r2SCAN+rVV10 run on NiAs-type FeS (P6_3/mmc) finished: maximum local magnetic moment = 3.23 μB, saturation magnetization = 0.00 T, energy of the lowest non-ferromagnetic order relative to the ferromagnetic state = -147 meV per magnetic atom [experimental value: ordered moment 4 μB (NiAs type, for Fe)]
r2SCAN+rVV10 run on tetragonal PBr5 (P4/nmm) finished: formation enthalpy = -0.3 eV/atom [experimental value: PBr5 (Pbcm): formation enthalpy -270 kJ/mol (298 K)]
r2SCAN meta-GGA run on tetragonal Li4Ba4TiB30 (P4/m) finished: cell volume per atom = 10 Å^3/atom
r2SCAN meta-GGA run on Ga7B3 (P21/m) finished: formation enthalpy = 0.1 eV/atom
r2SCAN meta-GGA run on tetragonal Mn3Fe4 (I4/mmm) (remark: the magnetic order is undecided) finished: maximum local magnetic moment = 3.50 μB, saturation magnetization = 0.50 T, spin polarization ratio at the Fermi energy (absolute value) = 3 %, energy of the lowest non-ferromagnetic order relative to the ferromagnetic state = -91 meV per magnetic atom
r2SCAN meta-GGA run on monoclinic Sr2TeO5 (P2_1/c) finished: ρ = 5.40 g cm⁻³, energy above the lowest-energy combination of other phases = -1 meV atom⁻¹, cohesive energy = 4.84 eV/atom
r2SCAN meta-GGA run on orthorhombic Be4SiO3N2 (Cmc2_1) finished: ρ = 3.11 g cm⁻³, energy above the lowest-energy combination of other phases = 31 meV atom⁻¹, cohesive energy = 6.11 eV/atom
r2SCAN meta-GGA run on orthorhombic BaSrIn2Se5 (Cmcm) finished: cell volume per atom = 33 Å^3/atom
r2SCAN meta-GGA run on defect-spinel Al2S3 finished: bulk modulus B_0 = 79 GPa
r2SCAN meta-GGA run on MnCo3 (Immm), (100) surface finished: surface energy σ = 2.5 J/m2
r2SCAN meta-GGA run on rhombohedral Co2Cu3 (R-3m) (remark: the magnetic order is undecided) finished: magnetic moment per atom = 0.0 Bohr magnetons per atom
r2SCAN+DMFT at 600 K with a fixed double counting, paramagnetic run on tetragonal FeCoNi2B2 (P-42m), double counting: fixed, bands: r2scan, kelvin: 600 finished: band gap of the paramagnetic state from DMFT = 0.0 eV, largest long-lived local moment along one axis in paramagnetic DMFT = 0.86 μB, largest DMFT instantaneous local moment m_inst along the spin quantisation axis = 1.91 μB
r2SCAN+DMFT at 600 K, paramagnetic run on monoclinic SrMoO3 (C2/c), double counting: following, bands: r2scan, kelvin: 600 finished: band gap of the paramagnetic state from DMFT = 0.0 eV, largest long-lived local moment along one axis in paramagnetic DMFT = 0.53 μB, largest DMFT instantaneous local moment m_inst along the spin quantisation axis = 1.70 μB
r2SCAN meta-GGA run on orthorhombic InMo3N5 (Pmm2) finished: formation enthalpy = -0.4 eV/atom
r2SCAN meta-GGA run on monoclinic ScSi2O6 (P2/c) finished: magnetic moment per atom = 0.0 Bohr magnetons per atom
r2SCAN meta-GGA run on monoclinic CaBi2ZrS6 (C2/c) finished: ρ = 4.60 g cm⁻³, energy above the lowest-energy combination of other phases = 24 meV atom⁻¹, cohesive energy = 4.23 eV/atom